Pca2₁ ZrO₂ with 12.5% Ce on the cation sites, (001) layer strained biaxially by 0%, random alloy modelled by a single Zr₂₈Ce₄O₆₄ SQS, no domain walls, long axis as 1 and polarization direction as 3, fluorite taken as the nonpolar reference by r2SCAN (remark: not checked against measurements) → piezoelectric coefficient e33 -1.58 C m⁻², piezoelectric coefficient e31 -1.77 C m⁻², piezoelectric coefficient e32 -1.78 C m⁻², piezoelectric coefficient e15 -0.23 C m⁻², piezoelectric coefficient e24 0.73 C m⁻²
wurtzite-type AlN with antimony substituted on 4.17% of the cation sites, zero external stress, random alloy modelled by one Al₄₆Sb₂N₄₈ SQS, no domain walls by PBEsol (remark: not checked against measurements) → piezoelectric coefficient e33 1.13 C m⁻², piezoelectric coefficient e31 -0.50 C m⁻², piezoelectric coefficient e15 -0.21 C m⁻², effective thin-film piezoelectric coefficient e31,f -0.84 C m⁻²
wurtzite-type AlN with erbium substituted on 8.33% of the cation sites, zero external stress, random alloy modelled by one Al₄₄Er₄N₄₈ SQS, no domain walls by PBEsol (remark: not checked against measurements) → piezoelectric coefficient e33 1.78 C m⁻², piezoelectric coefficient e31 -0.69 C m⁻², piezoelectric coefficient e15 -0.34 C m⁻², effective thin-film piezoelectric coefficient e31,f -1.36 C m⁻²
HfO₂ (polar orthorhombic Pca2₁) doped with In on 18.8% of the cation sublattice and charge-balanced by vacancies on 4.69% of O sites, 0 GPa, Hf₂₆In₆O₆₁ quasirandom supercell, single configuration, single domain, 1-axis on the long axis, 3-axis on the polarization vector as defined from cubic fluorite by HSE06 (remark: not checked against measurements; the polar phase is strongly distorted; functionals disagree widely) → piezoelectric coefficient e33 0.09 C m⁻²
polar orthorhombic (space group No. 29) Hf₀.₅Zr₀.₅O₂ co-substituted with La (6.25% of cation sites) and Al (6.25% of cation sites) plus compensating O-site vacancies (3.12% of O sites), 0 GPa, Hf₁₄Zr₁₄La₂Al₂O₆₂ quasirandom supercell, single configuration, single domain, 1-axis on the long axis, 3-axis on the polarization vector as defined from cubic fluorite by HSE06 (remark: not checked against measurements; the polar phase is strongly distorted) → piezoelectric coefficient e33 -1.46 C m⁻², piezoelectric coefficient e31 -1.15 C m⁻², piezoelectric coefficient e32 -1.57 C m⁻², piezoelectric coefficient e15 -0.19 C m⁻², piezoelectric coefficient e24 0.77 C m⁻²
wurtzite AlN with Ca on 12.5% of the cation sites and Si on 12.5% of the cation sites, stress-free, one quasi-random Al36Ca6Si6N48 cell, single domain by r2SCAN (remark: not checked against measurements) → piezoelectric coefficient e33 1.36 C m⁻², piezoelectric coefficient e31 -0.50 C m⁻², piezoelectric coefficient e15 -0.34 C m⁻², effective thin-film piezoelectric coefficient e31,f -0.95 C m⁻²
hexagonal wurtzite Al₀.₇₅Sc₀.₂₅N having Mg on 6.25% of its cation sites and compensating vacancies on 2.08% of its N sites, zero external stress, random alloy modelled by one Al₃₃Sc₁₂Mg₃N₄₇ SQS, no domain walls by r2SCAN (remark: not checked against measurements) → piezoelectric coefficient e33 2.35 C m⁻², piezoelectric coefficient e31 -0.67 C m⁻², piezoelectric coefficient e15 -0.25 C m⁻², effective thin-film piezoelectric coefficient e31,f -1.93 C m⁻²
wurtzite-type Al₀.₈₃Sc₀.₁₇N with lanthanum substituted on 16.7% of the cation sites, zero external stress, random alloy modelled by one Al₃₂Sc₈La₈N₄₈ SQS, no domain walls by r2SCAN+rVV10 (remark: not checked against measurements) → piezoelectric coefficient e33 1.91 C m⁻², piezoelectric coefficient e31 -0.58 C m⁻², piezoelectric coefficient e15 -0.57 C m⁻², effective thin-film piezoelectric coefficient e31,f -1.50 C m⁻²
polar orthorhombic (Pca21) ZrO2 with Sc on 18.8% of the cation sites and compensating vacancies on 4.69% of the O sites, stress-free, one quasi-random Zr26Sc6O61 cell, single domain, axis 1 the long one and 3 along the polarization as counted from fluorite by HSE06 (remark: not checked against measurements; the polar phase is strongly distorted; a more distorted form of the stress-free polar phase is lower; functionals disagree widely) → piezoelectric coefficient e33 0.00 C m⁻²
wurtzite-type AlN with lutetium substituted on 16.7% of the cation sites, (0001) layer biaxially strained by +3%, one quasi-random Al₄₀Lu₈N₄₈ structure, one polar domain by PBEsol (remark: not checked against measurements) → piezoelectric coefficient e33 2.75 C m⁻², piezoelectric coefficient e31 -0.62 C m⁻², piezoelectric coefficient e15 -0.14 C m⁻², effective thin-film piezoelectric coefficient e31,f -2.18 C m⁻²
polar orthorhombic (Pca21) HfO2 with La on 18.8% of the cation sites and compensating vacancies on 4.69% of the O sites, stress-free, one quasi-random Hf26La6O61 cell, single domain, axis 1 the long one and 3 along the polarization as counted from fluorite by HSE06 (remark: not checked against measurements; the polar phase is strongly distorted) → piezoelectric coefficient e33 -0.83 C m⁻², piezoelectric coefficient e31 -1.04 C m⁻², piezoelectric coefficient e32 -0.72 C m⁻², piezoelectric coefficient e15 -0.02 C m⁻², piezoelectric coefficient e24 0.33 C m⁻²
HfO₂ (polar orthorhombic Pca2₁) doped with La on 6.25% of the cation sublattice and charge-balanced by vacancies on 1.56% of O sites, (001) layer strained biaxially by -1%, random alloy modelled by a single Hf₃₀La₂O₆₃ SQS, no domain walls, long axis as 1 and polarization direction as 3, fluorite taken as the nonpolar reference by r2SCAN (remark: not checked against measurements) → piezoelectric coefficient e33 -1.04 C m⁻², piezoelectric coefficient e31 -1.42 C m⁻², piezoelectric coefficient e32 -1.47 C m⁻², piezoelectric coefficient e15 -0.23 C m⁻², piezoelectric coefficient e24 0.64 C m⁻²
polar orthorhombic (space group No. 29) Hf₀.₅Zr₀.₅O₂ co-substituted with Al (6.25% of cation sites) and Ge (3.12% of cation sites) plus compensating O-site vacancies (1.56% of O sites), 0 GPa, Zr₁₅Hf₁₄Al₂GeO₆₃ quasirandom supercell, single configuration, single domain, 1-axis on the long axis, 3-axis on the polarization vector as defined from cubic fluorite by HSE06 (remark: not checked against measurements; the polar phase is strongly distorted) → piezoelectric coefficient e33 -1.52 C m⁻², piezoelectric coefficient e31 -2.27 C m⁻², piezoelectric coefficient e32 -1.67 C m⁻², piezoelectric coefficient e15 -0.34 C m⁻², piezoelectric coefficient e24 0.83 C m⁻²
wurtzite GaN with Lu on 16.7% of the cation sites, (0001) film at 0% biaxial strain, one quasi-random Ga40Lu8N48 cell, single domain by LDA (remark: not checked against measurements) → piezoelectric coefficient e33 1.28 C m⁻², piezoelectric coefficient e31 -0.53 C m⁻², piezoelectric coefficient e15 -0.31 C m⁻², effective thin-film piezoelectric coefficient e31,f -1.04 C m⁻²
wurtzite-type ZnO with magnesium on 25% of the cation sites, filling adjoining basal planes sequentially, unstrained single-domain Zn₃₆Mg₁₂O₄₈ supercell by LDA (remark: not checked against measurements) → piezoelectric coefficient e33 1.43 C m⁻², piezoelectric coefficient e31 -0.65 C m⁻², piezoelectric coefficient e15 -0.51 C m⁻², effective thin-film piezoelectric coefficient e31,f -1.42 C m⁻²
Pca2₁ ZrO₂ with 6.25% Ce on the cation sites, (111) layer strained biaxially by +3%, random alloy modelled by a single Zr₃₀Ce₂O₆₄ SQS, no domain walls, long axis as 1 and polarization direction as 3, fluorite taken as the nonpolar reference by r2SCAN (remark: not checked against measurements; the polar phase is strongly distorted) → piezoelectric coefficient e33 -2.81 C m⁻², piezoelectric coefficient e31 -4.94 C m⁻², piezoelectric coefficient e32 -3.88 C m⁻², piezoelectric coefficient e15 -0.36 C m⁻², piezoelectric coefficient e24 1.05 C m⁻²
Pca2₁ HfO₂ with 6.25% Ti on the cation sites, (001) layer strained biaxially by -3%, random alloy modelled by a single Hf₃₀Ti₂O₆₄ SQS, no domain walls, long axis as 1 and polarization direction as 3, fluorite taken as the nonpolar reference by r2SCAN (remark: not checked against measurements) → piezoelectric coefficient e33 -0.21 C m⁻², piezoelectric coefficient e31 -0.94 C m⁻², piezoelectric coefficient e32 -1.69 C m⁻², piezoelectric coefficient e15 -0.04 C m⁻², piezoelectric coefficient e24 0.90 C m⁻²
wurtzite GaN with La on 16.7% of the cation sites, (0001) film at +3% biaxial strain, one quasi-random Ga40La8N48 cell, single domain by r2SCAN+rVV10 (remark: not checked against measurements) → piezoelectric coefficient e33 1.27 C m⁻², piezoelectric coefficient e31 -0.28 C m⁻², piezoelectric coefficient e15 -0.28 C m⁻², effective thin-film piezoelectric coefficient e31,f -0.72 C m⁻²
HfO₂ (polar orthorhombic Pca2₁) doped with Gd on 6.25% of the cation sublattice and charge-balanced by vacancies on 1.56% of O sites, (111) layer strained biaxially by -2%, random alloy modelled by a single Hf₃₀Gd₂O₆₃ SQS, no domain walls, long axis as 1 and polarization direction as 3, fluorite taken as the nonpolar reference by LDA (remark: not checked against measurements) → piezoelectric coefficient e33 -1.86 C m⁻², piezoelectric coefficient e31 -0.78 C m⁻², piezoelectric coefficient e32 -1.46 C m⁻², piezoelectric coefficient e15 -0.04 C m⁻², piezoelectric coefficient e24 0.77 C m⁻²
polar orthorhombic (space group No. 29) Hf₀.₅Zr₀.₅O₂ co-substituted with Gd (6.25% of cation sites) and Sc (6.25% of cation sites) plus compensating O-site vacancies (3.12% of O sites), 0 GPa, Hf₁₄Zr₁₄Gd₂Sc₂O₆₂ quasirandom supercell, single configuration, single domain, 1-axis on the long axis, 3-axis on the polarization vector as defined from cubic fluorite by PBEsol (remark: not checked against measurements; the polar phase is strongly distorted; functionals disagree widely) → piezoelectric coefficient e33 0.05 C m⁻²
wurtzite-type AlN with lutetium substituted on 33.3% of the cation sites, zero external stress, random alloy modelled by one Al₃₂Lu₁₆N₄₈ SQS, no domain walls by PBEsol (remark: not checked against measurements) → piezoelectric coefficient e33 2.25 C m⁻², piezoelectric coefficient e31 -0.74 C m⁻², piezoelectric coefficient e15 -0.31 C m⁻², effective thin-film piezoelectric coefficient e31,f -2.09 C m⁻²
wurtzite-type Al₀.₆₇Sc₀.₃₃N with indium substituted on 8.33% of the cation sites, zero external stress, random alloy modelled by one Al₂₈Sc₁₆In₄N₄₈ SQS, no domain walls by r2SCAN (remark: not checked against measurements) → piezoelectric coefficient e33 2.25 C m⁻², piezoelectric coefficient e31 -0.67 C m⁻², piezoelectric coefficient e15 -0.26 C m⁻², effective thin-film piezoelectric coefficient e31,f -2.01 C m⁻²
wurtzite-type ZnO with cadmium substituted on 25% of the cation sites, (0001) layer biaxially strained by -2%, one quasi-random Zn₃₆Cd₁₂O₄₈ structure, one polar domain by r2SCAN+rVV10 (remark: not checked against measurements) → piezoelectric coefficient e33 1.19 C m⁻², piezoelectric coefficient e31 -0.81 C m⁻², piezoelectric coefficient e15 -0.64 C m⁻², effective thin-film piezoelectric coefficient e31,f -1.45 C m⁻²
wurtzite ZnO with tin substituted on 4.17% of cation sites and a compensating cation-vacancy concentration of 4.17% of cation sites, zero external stress, random alloy modelled by one Zn₄₄Sn₂O₄₈ SQS, no domain walls by r2SCAN (remark: not checked against measurements) → piezoelectric coefficient e33 1.81 C m⁻², piezoelectric coefficient e31 -0.47 C m⁻², piezoelectric coefficient e15 -0.43 C m⁻², effective thin-film piezoelectric coefficient e31,f -1.52 C m⁻²
wurtzite GaN carrying Be on the cation sublattice at 8.33% site occupancy and O on the anion sublattice at 8.33% site occupancy, zero external stress, random alloy modelled by one Ga₄₄Be₄N₄₄O₄ SQS, no domain walls by LDA (remark: not checked against measurements) → piezoelectric coefficient e33 0.83 C m⁻², piezoelectric coefficient e31 -0.28 C m⁻², piezoelectric coefficient e15 -0.20 C m⁻², effective thin-film piezoelectric coefficient e31,f -0.49 C m⁻²
ZrO₂ (polar orthorhombic Pca2₁) doped with Y on 12.5% of the cation sublattice and charge-balanced by vacancies on 3.12% of O sites, (111) layer strained biaxially by 0%, random alloy modelled by a single Zr₂₈Y₄O₆₂ SQS, no domain walls, long axis as 1 and polarization direction as 3, fluorite taken as the nonpolar reference by r2SCAN+rVV10 (remark: not checked against measurements; a more distorted form of the stress-free polar phase is lower) → piezoelectric coefficient e33 -0.92 C m⁻², piezoelectric coefficient e31 -0.22 C m⁻², piezoelectric coefficient e32 -1.20 C m⁻², piezoelectric coefficient e15 0.04 C m⁻², piezoelectric coefficient e24 0.80 C m⁻²
12.5% Ge-substituted polar orthorhombic ZrO₂ (Pca21) with layer-by-layer dopant filling of adjacent cation planes normal to a, no applied stress, Zr₂₈Ge₄O₆₄ model cell, single-domain crystal, axis convention: 1 the longest axis, 3 parallel to P on the fluorite-referenced branch by PBEsol (remark: not checked against measurements) → piezoelectric coefficient e33 -1.46 C m⁻², piezoelectric coefficient e31 -1.46 C m⁻², piezoelectric coefficient e32 -1.71 C m⁻², piezoelectric coefficient e15 -0.22 C m⁻², piezoelectric coefficient e24 0.80 C m⁻²
wurtzite-type GaN with yttrium substituted on 8.33% of the cation sites, zero external stress, random alloy modelled by one Ga₄₄Y₄N₄₈ SQS, no domain walls by LDA (remark: not checked against measurements) → piezoelectric coefficient e33 1.18 C m⁻², piezoelectric coefficient e31 -0.54 C m⁻², piezoelectric coefficient e15 -0.33 C m⁻², effective thin-film piezoelectric coefficient e31,f -0.94 C m⁻²
HfO₂ in the polar orthorhombic Pca2_1 structure with W replacing 12.5% of the cations and 6.25% of the cation sites left empty for charge compensation, 0 GPa, Hf₂₆W₄O₆₄ quasirandom supercell, single configuration, single domain, 1-axis on the long axis, 3-axis on the polarization vector as defined from cubic fluorite by LDA (remark: not checked against measurements) → piezoelectric coefficient e33 -1.76 C m⁻², piezoelectric coefficient e31 -2.59 C m⁻², piezoelectric coefficient e32 -2.31 C m⁻², piezoelectric coefficient e15 -0.37 C m⁻², piezoelectric coefficient e24 0.63 C m⁻²
wurtzite ZnO co-doped with Na (4.17% of cation sites) and Al (4.17% of cation sites), zero external stress, random alloy modelled by one Zn₄₄Na₂Al₂O₄₈ SQS, no domain walls by HSE06 (remark: not checked against measurements) → piezoelectric coefficient e33 1.14 C m⁻², piezoelectric coefficient e31 -0.54 C m⁻², piezoelectric coefficient e15 -0.42 C m⁻², effective thin-film piezoelectric coefficient e31,f -1.08 C m⁻²
wurtzite AlN with zirconium substituted on 6.25% of cation sites and a compensating cation-vacancy concentration of 2.08% of cation sites, zero external stress, random alloy modelled by one Al₄₄Zr₃N₄₈ SQS, no domain walls by PBEsol (remark: not checked against measurements) → piezoelectric coefficient e33 2.20 C m⁻², piezoelectric coefficient e31 -0.65 C m⁻², piezoelectric coefficient e15 -0.31 C m⁻², effective thin-film piezoelectric coefficient e31,f -1.49 C m⁻²
polar orthorhombic (space group No. 29) Hf₀.₅Zr₀.₅O₂ co-substituted with Al (3.12% of cation sites) and Sc (3.12% of cation sites) plus compensating O-site vacancies (1.56% of O sites), 0 GPa, Hf₁₅Zr₁₅AlScO₆₃ quasirandom supercell, single configuration, single domain, 1-axis on the long axis, 3-axis on the polarization vector as defined from cubic fluorite by HSE06 (remark: not checked against measurements) → piezoelectric coefficient e33 -1.37 C m⁻², piezoelectric coefficient e31 -2.10 C m⁻², piezoelectric coefficient e32 -1.56 C m⁻², piezoelectric coefficient e15 -0.32 C m⁻², piezoelectric coefficient e24 0.59 C m⁻²